Computed values

Task: estimate the MACE-MPA-0 (machine-learned potential) result for a neutral nickel vacancy (site 4 of 5) in Mn2FePdNi8 [Amm2] (24 atoms per supercell, pure elements as reference).
Answer: E_f 1.70 eV

Q: What does HSE06 give for Ag3AsS4 [I-42m]?
A: The lattice parameter a is 5.762 Å and the c is 11.14 Å.

Q: What does r2SCAN+SOC give for a substitutional selenium impurity at the sulfur site in NiAs-type TiS (x_Se = 12.5%)?
A: The density of states within about 0.4 eV of the Fermi energy is 0.629 states/eV per atom.

Task: estimate the SevenNet-0 (machine-learned potential) result for Mg2ZnCdS4 [Cm].
Answer: E_f -1.06 eV/atom

Q: What does r²SCAN give for a Ti3V2N4(001) slab [C2/m] (12.4 Å thick layer)?
A: The average nearest-neighbor distance ⟨d_NN⟩ is 1.986 Å, the slab thickness d between the centres of the outermost atoms is 10.65 Å and the smallest interatomic separation is 1.881 Å.

Task: estimate the r²SCAN result for Cu4In2SnSb [Pm] (remark: doubtful: the reference from which the result counts may be unsound).
Answer: energy of mixing ΔE_mix (reference states: Cu2InSn and Cu2InSb, both in space group Pmc21) 7.361 meV atom⁻¹

Task: estimate the mBEEF result for a SrPb2F6(110) slab [Immm] (10.1 Å thick layer) (remark: doubtful: it includes the strain energy of another functional's geometry).
Answer: γ_surf 0.31 J m-2

Task: estimate the HSE06 result for an AlBiO4(100) slab [Cmmm] (6.5 Å thick layer).
Answer: ionization energy 8.16 eV

Q: What does LDA give for neutral antisite copper on the silver sublattice in AgCu6 [R-3] (cell size N_atoms = 28)?
A: The density of states within about 0.4 eV of the Fermi energy is 0.297 states/eV per atom.

Task: estimate the PBEsol result for YLu2AlLa12O4 [Pmm2].
Answer: density of states within about 0.4 eV of the Fermi energy 0.943 states/eV per atom and energy of mixing ΔE_mix (reference states: YLuLa6O2 and LuAlLa6O2, both in space group Pmma) 9.112 meV atom⁻¹

Task: estimate the r²SCAN result for a Ta4W5(101) slab [I4/mmm] (9.1 Å thick layer).
Answer: density of states within about 0.2 eV of the Fermi energy 0.785 states/eV per atom

Task: estimate the rev-vdW-DF2 result for VSe2 [C2/m].
Answer: mean atomic volume 19.3 Å3/atom

Q: What does HSE06 give for a neutral Li interstitial in RbAg3CdC6N6 [P312] (34-atom cell, from the pure elements) (remark: doubtful: it includes the strain energy of another functional's geometry)?
A: The E_f is 0.13 eV.

Task: estimate the PET-MAD-S 1.6 (machine-learned potential) result for TiMoGe4 [F222].
Answer: E_f -0.24 eV/atom

Task: estimate the PBEsol result for a MnFe3(110) slab [P4/mmm] (5.9 Å thick layer) (remark: doubtful).
Answer: E_vac − E_F 4.95 eV

Q: What does optB88-vdW give for a Pd3Cu2(110) slab [P4/mmm] (7.7 Å thick layer) (remark: doubtful)?
A: The density of states within about 0.2 eV of the Fermi energy is 1.033 states/eV per atom.